We ran r2SCAN meta-GGA on monoclinic HgCdTe2 (C2/m) and found that its calculated band gap is 0.00 eV.
We ran r2SCAN meta-GGA on FeGaO4 (P21/c) and found that its density is 5.56 g/cc, its decomposition energy ΔEd (compound minus competing phases) is 90 meV per atom and its crystal binding energy relative to isolated atoms is 4.64 eV per atom.
We ran r2SCAN meta-GGA on Ni4FeS4 (P4mm) and found that its magnetic moment per atom is 0.00 Bohr magnetons per atom.
In experiments on MnHg (Pm-3m), the formation enthalpy is -1 kcal/mol. When CsCl-type MnHg (Pm-3m) is calculated with r2SCAN meta-GGA, the ΔEf is 0.04 eV per atom.
When monoclinic TlV2Te4 (C2/m) is calculated with r2SCAN+rVV10 (remark: the magnetic order is undecided), the largest site-resolved magnetic moment is 1.96 Bohr magnetons, the μ_0M_s is 0.00 T, the spin polarization ratio at the Fermi energy (absolute value) is 0.00 % and the ferromagnetic stabilization energy relative to the lowest competing magnetic order is -5 meV per magnetic atom.
We ran the study of doping limits (r2SCAN, against HSE06's band edges) on rhombohedral HgIn4P4S (R3m) and found that its n-type Fermi-level limit below EC is -0.027 eV and its p-type dopability limit above the valence band edge is 1.18 eV.
We ran r2SCANh on Pb16Tm7ScSb8O48 (C2) and found that its volume is 13.9 Å³ per atom.
When Ca3Nb2O8 (phase not stated) is measured, the density is 4.23 g/cm³. When tetragonal Ca3Nb2O8 (I4_1/a) is calculated with HSE06 hybrid DFT, the calculated direct band gap is 5.29 eV, the calculated electronic band gap Eg with SOC included is 5.29 eV, the density is 4.22 g/cc and the decomposition energy ΔEd (compound minus competing phases) is 18 meV per atom.
When tetragonal Au2RhIn (P4/mmm) is calculated with r2SCAN meta-GGA, the surface energy for the energetically favored orientation and termination is 0.83 J m⁻² and the work function ϕ of the energetically favoured termination of the easiest-to-form crystal face is 4.83 eV.
We ran HSE06 hybrid DFT on orthorhombic BiTiNbO6 (Pna2_1) and found that its calculated direct band gap is 3.68 eV and its calculated electronic band gap Eg with SOC included is 3.55 eV.
We ran r2SCAN meta-GGA on the orthorhombic YCoSi2 (001) surface (Cmcm) (NSP calculation) and found that its WF is 4.11 eV.
When the monoclinic Sc5SbTe5 (010) surface (C2/m) is calculated with r2SCAN+rVV10, the surface energy per unit area is 0.50 J m⁻².
We ran r2SCAN meta-GGA on the orthorhombic Tl2TeS3 (010) surface (Pnma) and found that its surface energy per unit area is 0.14 J m⁻².
We ran r2SCAN+D4 on monoclinic GeSeS (P2_1/c) and found that its magnetic moment per atom is 0.00 Bohr magnetons per atom.
When monoclinic CuAlSeS (Cc) is calculated with HSE06 hybrid DFT, the calculated band gap is 2.69 eV.
We ran HSE06+D3 on tetragonal Li2SnSiS4 (I-42m) and found that its calculated band gap is 2.40 eV.